Simulation summary

Q: What does DFT-r2SCAN give for NbO₂ (space group P2₁/c)?
A: The K_0 is 229 GPa.
As measured, NbO2 (I41/a) has a bulk modulus of 235 GPa.